Calculated properties

* cubic TaRu3B in Pm-3m, neutral Ta self-interstitial (Ta_i), 40 atoms per supercell: SG4 N(E) within ~0.4 eV of EF 0.394 states/eV per atom
* Hf3Si2 in P4/mbm, Ge substituting for Si, 1 in 12: HSE06 hybrid DFT N(E) within ~0.4 eV of EF 0.506 states/eV per atom
* MgZn2-type ScTc2, neutral Tc vacancy (VTc) (6-fold site), 36 atoms per supercell: r²SCAN+SOC N(E) within ~0.4 eV of EF 0.884 states/eV per atom
* triclinic MgZr5In6 in P-1, Hf dopant on a Zr site (HfZr) (next to 8 In, 1 Mg and 3 Zr), 1 of 10 replaced: DFT (PBEsol) N(E) within ~0.4 eV of EF 0.602 states/eV per atom
* Cu3Sn in P63/mmc, Mg substituting for Sn, 1 in 6: r2SCAN meta-GGA N(E) within ~0.4 eV of EF 0.279 states/eV per atom
* triclinic Sc3Pt7Si4 in P-1, neutral Pt vacancy (VPt) (next to 5 Pt, 4 Sc and 3 Si), 28 atoms per supercell: r2SCAN meta-GGA N(E) within ~0.4 eV of EF 0.431 states/eV per atom
* monoclinic ZrTiTe4 in P2/m: vdW-DF N(E) within ~0.4 eV of EF 0.447 states/eV per atom
* CaF2-type nickel disilicide: HSE06 hybrid DFT N(E) within ~0.4 eV of EF 0.247 states/eV per atom
* Ta11CdS24 in P-62m: HSE06+D3(BJ) N(E) within ~0.4 eV of EF 0.383 states/eV per atom
* hexagonal RuIr in P-6m2, Ni dopant on an Ir site (NiIr) (next to 12 Ir), doped with 6.25% nickel: DFT (PBEsol) N(E) within ~0.4 eV of EF 0.947 states/eV per atom
* cubic Pd3In in Pm-3m, Rh dopant on a Pd site (RhPd), 1 of 24 replaced: DFT (PBEsol) N(E) within ~0.4 eV of EF 0.794 states/eV per atom
* orthorhombic Ba4Ru3O10 in Cmce, Cl dopant on an O site (ClO) (site 1 of 4), 1 of 20 replaced: r2SCAN meta-GGA N(E) within ~0.4 eV of EF 0.340 states/eV per atom, spin polarization near the Fermi level -46.32 %, total spin moment per cell 7 μB, highest spin magnetic moment among all atomic sites 1.073 μB
* NiAg2Al3 in P-6m2: DFT (PBEsol) N(E) within ~0.4 eV of EF 0.310 states/eV per atom
* hexagonal Ti2PtPdGa2 in P-6m2: SCAN N(E) within ~0.4 eV of EF 0.622 states/eV per atom
* cubic Zr2Ir6B in Fm-3m: DFT-LDA N(E) within ~0.4 eV of EF 0.396 states/eV per atom
* tetragonal CdSn3Te4 in P4/mmm, Cu dopant on a Sn site (CuSn) (site 1 of 2), 1 of 12 replaced: r²SCAN+SOC N(E) within ~0.4 eV of EF 0.251 states/eV per atom
* hexagonal scandium monotelluride in P63/mmc, Mn dopant on a Sc site (MnSc), 1 of 16 replaced: HSE06 hybrid DFT N(E) within ~0.4 eV of EF 0.457 states/eV per atom, spin polarization near the Fermi level 0.13 %, total spin moment per cell 4.796 μB, highest spin magnetic moment among all atomic sites 4.509 μB
* monoclinic Y3Zn9Al2 in C2/m, neutral Y vacancy (VY) (17-fold site), 28 atoms per supercell: HISS N(E) within ~0.4 eV of EF 0.380 states/eV per atom
* tetragonal La4Cu3Bi8 in P-4m2, neutral Cu vacancy (VCu) (site 1 of 3), 30 atoms per supercell: DFT (PBEsol) N(E) within ~0.4 eV of EF 0.456 states/eV per atom
* cubic Mo6SnPb in Pm-3: DFT-LDA N(E) within ~0.4 eV of EF 0.608 states/eV per atom
* monoclinic Au5Cu7 in C2/m, neutral Au vacancy (VAu) (next to 5 Au and 7 Cu), 36 atoms per supercell: DFT (PBEsol) N(E) within ~0.4 eV of EF 0.307 states/eV per atom
* Y2ScIrGa3Ge2 in Amm2: r²SCAN+SOC N(E) within ~0.4 eV of EF 0.285 states/eV per atom
* Sr2IrGe in R3m: DFT-LDA N(E) within ~0.4 eV of EF 0.816 states/eV per atom
* trigonal BaLaAl2Ge2 in P-3m1: LAK N(E) within ~0.4 eV of EF 0.400 states/eV per atom